At the MACE-MPA-0 (machine-learned potential) level, tetragonal ZrNiSi in I4/mmm, tetragonal shows a B_0 of 165 GPa. At the MACE-MPA-0 (machine-learned potential) level, monoclinic cadmium pyrophosphate in C2/m, monoclinic shows a B_0 of 97 GPa. At the GGA-PBEsol level, BaCoIn3 in Pm-3m shows a B_0 of 63 GPa. According to GGA-PBEsol, CuAu-ordered copper aluminum disulfide has a B_0 of 92 GPa. Experiment gives CuAlS2 (chalcopyrite, I-42d) a bulk modulus of 99 GPa.